According to r²SCAN, the ($\mathrm{H_{i}}$ + $\mathrm{Mg_{Si}}$) complex in β-Si$_3$N$_4$ (μ$_{tot}$(q = 0) = 1 μB, μ$_{tot}$(q = -1) = 0 μB, q = -1 in a metastable atomic configuration) (remark: from an extrapolated curve; such barriers missed their lab check, and real ones can be far lower) has a classical hole capture barrier at charge -1 from the configuration coordinate diagram of 0.01 eV and a Marcus barrier for valence-band hole capture by the -1 charge state of 0.02 eV.
At the DD-r²SCAN level, the ($\mathrm{V_{Ga}}$ + $\mathrm{Sn_{Ga}}$) complex in InGaZnO$_4$ in P2/m (ordered cation arrangement, net magnetization 2 μB (q = 0), 1 μB (q = -1)) (remark: one charge is never the lowest (negative U); the spin is unsure; from an extrapolated curve; such barriers missed their lab check, and real ones can be far lower) shows a classical activation energy for electron capture at charge 0, from the CC diagram of 0.18 eV and a classical hole capture barrier at charge -1 from the configuration coordinate diagram of 0.22 eV.
According to DD-r²SCAN, a $\mathrm{P_{Ga}}$ center in zinc-blende GaP (net spin moment: 0 μB for charge 0, 1 μB for charge -1) (remark: from an extrapolated curve; such barriers missed their lab check, and real ones can be far lower) has a classical activation energy for electron capture at charge 0, from the CC diagram of 0.02 eV.
At the HSE06 level, a vacancy of Si next to interstitial H in alpha-quartz SiO2 in P3221 (net spin 1 μB at charge -2 and 0 μB at charge -3, in a metastable form at charge -2) (remark: one charge is never the lowest (negative U); an unsure charge correction; such barriers missed their lab check, and real ones can be far lower) shows a classical activation energy for electron capture at charge -2, from the CC diagram of 0.88 eV, a ΔE$_b$ for e⁻ capture (Marcus), initial charge state -2 of 1.03 eV and a Marcus barrier for valence-band hole capture by the -3 charge state of 1.60 eV.
According to DD-r²SCAN, Ge on C's site next to Mg on C's site in C in Fd-3m (net spin 1 μB at charge -1 and 0 μB at charge -2) (remark: it has rearranged away from the named sites; the pair isn't bound at some charges; such barriers missed their lab check, and real ones can be far lower) has a classical activation energy for electron capture at charge -1, from the CC diagram of 0.00 eV and a ΔE$_b$ for e⁻ capture (Marcus), initial charge state -1 of 0.01 eV.
At the HSE06 level, Cr on In's site in zinc-blende InP in F-43m (net spin 3 μB at charge 0 and 4 μB at charge -1) (remark: from an extrapolated curve; such barriers missed their lab check, and real ones can be far lower) shows a classical activation energy for electron capture at charge 0, from the CC diagram of 0.18 eV and a classical hole capture barrier at charge -1 from the configuration coordinate diagram of 0.47 eV.
At the DD-r²SCAN level, the ($\mathrm{V_{O}}$ + $\mathrm{C_{O}}$) complex in baddeleyite-type HfO$_2$ (O sites: CN = 4 to Hf, d$_{avg}$ = 2.20 Å, and CN = 3 to Hf, d$_{avg}$ = 2.08 Å, M = 0 μB (q = +2), 1 μB (q = +1), metastable at q = +1) (remark: it has rearranged away from the named sites; one charge is never the lowest (negative U); one vibration describes it poorly; from an extrapolated curve; such barriers missed their lab check, and real ones can be far lower) shows a classical activation energy for electron capture at charge +2, from the CC diagram of 0.11 eV.
According to r²SCAN, the ($\mathrm{H_{i}}$ + $\mathrm{V_{Si}}$) complex in zinc-blende SiGe (atomically ordered alloy, net magnetization 1 μB/cell (q = 0), 2 μB/cell (q = -1)) (remark: the spin is unsure; such barriers missed their lab check, and real ones can be far lower) has a classical activation energy for electron capture at charge 0, from the CC diagram of 0.46 eV and a ΔE$_b$ for e⁻ capture (Marcus), initial charge state 0 of 0.58 eV.
According to DD-r²SCAN, the ($\mathrm{S_{Si}}$ + $\mathrm{Au_{Si}}$) complex in diamond cubic Si in Fd$\bar{3}$m (net spin moment: 1 μB for charge 0, 0 μB for charge -1) (remark: from an extrapolated curve; such barriers missed their lab check, and real ones can be far lower) has a classical hole capture barrier at charge -1 from the configuration coordinate diagram of 1.21 eV.
According to DD-r²SCAN, a $\mathrm{Co_{Ga}}$ center in monoclinic Ga$_2$O$_3$ (Ga site in a shell of 6 O, mean radius 2.00 Å, charge states 0 and -1 with net moments of 0 μB and 1 μB respectively, the -1 state being metastable) (remark: the spin is unsure; a lower electronic state was found; a real capture probably passes through an excited state; the host also self-traps holes; such barriers missed their lab check, and real ones can be far lower) has a classical hole capture barrier at charge -1 from the configuration coordinate diagram of 0.77 eV and a Marcus barrier for valence-band hole capture by the -1 charge state of 0.71 eV.
According to r²SCAN, C on Al's site next to a vacancy of O in α-Al2O3 in R-3c (net spin 0 μB at charge +1 and 1 μB at charge 0, in a metastable form at charge 0) (remark: one charge is never the lowest (negative U); from an extrapolated curve; such barriers missed their lab check, and real ones can be far lower) has a classical activation energy for electron capture at charge +1, from the CC diagram of 0.61 eV.
At the r²SCAN level, a $\mathrm{O_{i}}$ center in monoclinic ZrO$_2$ (net spin moment: 1 μB for charge +1, 0 μB for charge 0) (remark: one charge is never the lowest (negative U); one vibration describes it poorly; the host also self-traps holes; from an extrapolated curve; such barriers missed their lab check, and real ones can be far lower) shows a classical hole capture barrier at charge 0 from the configuration coordinate diagram of 0.18 eV and a Marcus barrier for valence-band hole capture by the 0 charge state of 0.18 eV.
At the HISS level, a $\mathrm{O_{As}}$ center in zinc-blende GaAs in F$\bar{4}$3m (net spin moment: 0 μB for charge +1, 1 μB for charge 0) (remark: one charge is never the lowest (negative U); such barriers missed their lab check, and real ones can be far lower) shows a classical activation energy for electron capture at charge +1, from the CC diagram of 0.05 eV, a ΔE$_b$ for e⁻ capture (Marcus), initial charge state +1 of 0.00 eV, a classical hole capture barrier at charge 0 from the configuration coordinate diagram of 0.38 eV and a Marcus barrier for valence-band hole capture by the 0 charge state of 0.38 eV.
At the HISS level, the ($\mathrm{V_{O}}$ + $\mathrm{Mg_{Hf}}$) complex in HfZrO$_4$ in Pc (O site, 2 Hf + 2 Zr neighbours at a mean 2.19 Å, net moment 1 μB at charge -1 and 0 μB at charge -2, metastable form at charge -1) (remark: such barriers missed their lab check, and real ones can be far lower) shows a classical activation energy for electron capture at charge -1, from the CC diagram of 0.08 eV and a ΔE$_b$ for e⁻ capture (Marcus), initial charge state -1 of 0.06 eV.
According to HSE06, Al on Ge's site next to Al on Ge's site in diamond-cubic Ge in Fd-3m (net spin 1 μB at charge -1 and 0 μB at charge -2) (remark: the pair isn't bound at some charges; such barriers missed their lab check, and real ones can be far lower) has a classical activation energy for electron capture at charge -1, from the CC diagram of 0.11 eV.
At the r²SCAN level, the ($\mathrm{Mg_{Si}}$ + $\mathrm{C_{Si}}$) complex in 4H-SiC (hk configuration on Si sites, total magnetic moment 3 μ_B for q = +1 and 2 μ_B for q = 0) (remark: the spin is unsure; such barriers missed their lab check, and real ones can be far lower) shows a classical hole capture barrier at charge 0 from the configuration coordinate diagram of 0.04 eV and a Marcus barrier for valence-band hole capture by the 0 charge state of 0.04 eV.
According to DD-r²SCAN, the ($\mathrm{V_{Ga}}$ + $\mathrm{O_{N}}$) complex in wurtzite GaN (net spin moment: 1 μB for charge -1, 0 μB for charge -2) (remark: such barriers missed their lab check, and real ones can be far lower) has a classical activation energy for electron capture at charge -1, from the CC diagram of 0.26 eV, a ΔE$_b$ for e⁻ capture (Marcus), initial charge state -1 of 0.32 eV and a Marcus barrier for valence-band hole capture by the -2 charge state of 0.85 eV.
According to HISS, Ge on Y's site in cubic Y2O3 in Ia-3 (on the Y site with 6 O neighbours at a mean 2.28 Å, net spin 1 μB at charge 0 and 0 μB at charge -1) (remark: one charge is never the lowest (negative U); one vibration describes it poorly; such barriers missed their lab check, and real ones can be far lower) has a classical activation energy for electron capture at charge 0, from the CC diagram of 0.33 eV and a ΔE$_b$ for e⁻ capture (Marcus), initial charge state 0 of 0.15 eV.
According to HISS, a $\mathrm{Te_{O}}$ center in bixbyite In$_2$O$_3$ (μ$_{tot}$(q = +3) = 1 μB, μ$_{tot}$(q = +2) = 0 μB, q = +2 in a metastable atomic configuration) (remark: it has rearranged away from the named sites; one charge is never the lowest (negative U); from an extrapolated curve; such barriers missed their lab check, and real ones can be far lower) has a classical activation energy for electron capture at charge +3, from the CC diagram of 0.02 eV.
At the HSE06 level, Os on Ti's site in rutile TiO2 in P42/mnm (net spin 1 μB at charge +3 and 2 μB at charge +2) (remark: depends on the cell's size; from an extrapolated curve; such barriers missed their lab check, and real ones can be far lower) shows a classical activation energy for electron capture at charge +3, from the CC diagram of 0.96 eV.
According to HSE06, a $\mathrm{Si_{La}}$ center in hexagonal La$_2$O$_3$ in P$\bar{3}$m1 (μ$_{tot}$(q = 0) = 1 μB, μ$_{tot}$(q = -1) = 0 μB, q = 0 in a metastable atomic configuration) (remark: one charge is never the lowest (negative U); such barriers missed their lab check, and real ones can be far lower) has a classical activation energy for electron capture at charge 0, from the CC diagram of 0.02 eV and a ΔE$_b$ for e⁻ capture (Marcus), initial charge state 0 of 0.02 eV.
According to HISS, a $\mathrm{Ti_{Mg}}$ center in periclase (MgO) (net spin moment: 0 μB for charge +2, 1 μB for charge +1) (remark: the carrier changes its orbital on the way; from an extrapolated curve; such barriers missed their lab check, and real ones can be far lower) has a classical activation energy for electron capture at charge +2, from the CC diagram of 1.84 eV.
According to r²SCAN, a $\mathrm{V_{S}}$ center in zinc-blende ZnS (net spin moment: 0 μB for charge 0, 1 μB for charge -1) (remark: such barriers missed their lab check, and real ones can be far lower) has a classical activation energy for electron capture at charge 0, from the CC diagram of 0.10 eV and a classical hole capture barrier at charge -1 from the configuration coordinate diagram of 2.39 eV.
According to DD-r²SCAN, a $\mathrm{Cr_{Zn}}$ center in zinc-blende ZnSe (net spin moment: 4 μB for charge 0, 5 μB for charge -1) (remark: the carrier changes its orbital on the way; such barriers missed their lab check, and real ones can be far lower) has a classical activation energy for electron capture at charge 0, from the CC diagram of 0.10 eV and a ΔE$_b$ for e⁻ capture (Marcus), initial charge state 0 of 0.11 eV.